DFT results

GaTeCl in Pnnm, free-standing 2D crystal, N = 3 layers; r2SCAN+D3(BJ); harmonic average of the effective mass of holes over crystal directions: 0.335 m_e
Cs3RbO2 in R-3m; DFT (LDA); harmonic average of the effective mass of holes over crystal directions: 1.580 m_e
WMoS2Se2 in Pm, sheet, 2 layers; r2SCAN+D3(BJ); harmonic average of the effective mass of holes over crystal directions: 1.202 m_e
yttrium trifluoride in Pm-3m; DFT (LDA) (remark: doubtful); harmonic average of the effective mass of holes over crystal directions: 4.440 m_e
GeBi2Te4 in R3m; rev-vdW-DF2; harmonic average of the effective mass of holes over crystal directions: 0.287 m_e
Na2TaNbO6 in R3; DFT (PBE) (remark: doubtful); harmonic average of the effective mass of holes over crystal directions: 3.412 m_e
WMoS3Se in Cm; DFT (LDA); harmonic average of the effective mass of holes over crystal directions: 0.771 m_e
SrCaSn2O6 in Fm-3m; DFT (LDA) (remark: doubtful); harmonic average of the effective mass of holes over crystal directions: 0.970 m_e
Cd3HgS4 in Cm; DFT (LDA); harmonic average of the effective mass of holes over crystal directions: 0.179 m_e
BVO in P4/nbm; DFT (PBEsol); harmonic average of the effective mass of holes over crystal directions: 0.426 m_e; VRH shear modulus G: 47.90 GPa; E_VRH: 128.4 GPa; elastic stiffness c11: 180.7 GPa; elastic stiffness c12: 92.89 GPa; elastic stiffness c13: 112.4 GPa
Li4SiCPN3 in Amm2; DFT (PBEsol) (remark: doubtful); harmonic average of the effective mass of holes over crystal directions: 0.914 m_e
SnGeS2Se2 in Pm; vdW-DF-C09 (remark: doubtful: the gap is so narrow that the bands may be inverted); harmonic average of the effective mass of holes over crystal directions: 0.537 m_e
TiGe2O6 in C2; LDA+U (remark: doubtful); harmonic average of the effective mass of holes over crystal directions: 3.735 m_e
K5NaSb2 in P3m1; DFT (r2SCAN) (remark: doubtful); harmonic average of the effective mass of holes over crystal directions: 1.392 m_e
Li4Zn4AsP3 in P-43m; DFT (PBE); harmonic average of the effective mass of holes over crystal directions: 0.195 m_e; VRH shear modulus G: 48.07 GPa; E_VRH: 114.3 GPa; highest Gamma-point phonon wavenumber of the calculated cell: 386.9 cm⁻¹; enthalpy of mixing ΔH_mix from the F-43m end members LiZnP and LiZnAs: 4.061 meV atom⁻¹; νH: 0.189
InGaSSe in R3m; revPBE+D3(BJ)+SOC; harmonic average of the effective mass of holes over crystal directions: 0.248 m_e
tetragonal BiOI in P4/nmm, sheet, 1 layer; DFT (LDA); harmonic average of the effective mass of holes over crystal directions: 0.477 m_e
ScAlN2 in Cm; mBJ (remark: doubtful); harmonic average of the effective mass of holes over crystal directions: 2.148 m_e
In6Ga6Te2SSe9 in P31m; PBE+D3(BJ); harmonic average of the effective mass of holes over crystal directions: 0.139 m_e; enthalpy of mixing ΔH_mix from the P3m1 end members In2Ga2SSe3 and In2Ga2TeSe3: -4.629 meV atom⁻¹
HfZrTiSiO8 in I-4m2; DFT (PBEsol); harmonic average of the effective mass of holes over crystal directions: 4.885 m_e
scandium tantalate in C2/m; DFT (PBE) (remark: doubtful); harmonic average of the effective mass of holes over crystal directions: 6.830 m_e
LaBiScAlO6 in I-4; DFT (PBE) (remark: doubtful); harmonic average of the effective mass of holes over crystal directions: 1.294 m_e
Pb9Cd3SeS5Te6 in Cm; DFT (PBEsol); harmonic average of the effective mass of holes over crystal directions: 0.265 m_e; enthalpy of mixing ΔH_mix from the R-3m end members Pb3CdSe2Te2 and Pb3CdS2Te2: 0.950 meV atom⁻¹
NaLiLa2Ti4O12 in I4/mmm; DFT (PBEsol) (remark: doubtful); harmonic average of the effective mass of holes over crystal directions: 1.204 m_e
CdZn5S4TeSe in Cm; PBE+D3(BJ) (remark: doubtful); harmonic average of the effective mass of holes over crystal directions: 0.320 m_e
CsRbRe2N4F4 in C2; DFT (PBEsol) (remark: doubtful); harmonic average of the effective mass of holes over crystal directions: 0.578 m_e
ZrPI in P3m1, free-standing 2D crystal, 1 ML; r2SCAN+rVV10; harmonic average of the effective mass of holes over crystal directions: 0.377 m_e
MgSn3O4 in I4mm, free-standing 2D crystal, N = 2 layers; PBE+D3(BJ); harmonic average of the effective mass of holes over crystal directions: 1.376 m_e
BaSr3In4O10 in P1; DFT (PBE) (remark: doubtful); harmonic average of the effective mass of holes over crystal directions: 0.789 m_e
Mg4S3Te in Amm2; DFT (PBE); harmonic average of the effective mass of holes over crystal directions: 0.501 m_e; VRH shear modulus G: 17.34 GPa; E_VRH: 46.42 GPa; highest Gamma-point phonon wavenumber of the calculated cell: 341.2 cm⁻¹; νH: 0.339; longitudinal wave velocity of the polycrystalline aggregate: 5.227 km/s
Ga2AsBr in Pmn2_1; rev-vdW-DF2; harmonic average of the effective mass of holes over crystal directions: 1.111 m_e; highest Gamma-point phonon wavenumber of the calculated cell: 284.6 cm⁻¹
lead(II) iodide in Cmce, free-standing 2D crystal, N = 2 layers; rev-vdW-DF2 (remark: doubtful); harmonic average of the effective mass of holes over crystal directions: 1.082 m_e